Calculated properties

At the r2SCAN+rVV10 level, Tl2CaPaTe4 (P2/m) shows a Ca-site Vzz of 0.45 ×10²¹ V/m², an EFG asymmetry (Ca) of 0.55, a magnitude of e²qQ/h at the Ca site of 0.444 MHz and a highest zero-field quadrupole resonance frequency of the Ca nuclei of 0.092 MHz.
At the r2SCAN meta-GGA level, RbRu(HF2)F4 (P1) shows a magnetic moment of 0.00 μB/atom.
At the r2SCAN+U level, RbMnHP3O10 (C2/c) shows an average spin moment per Mn atom including induced moments of 4 μB.
According to r2SCAN meta-GGA, Cs3K2YF9 (P-3m1) has a degree of transport spin polarisation of -100 %.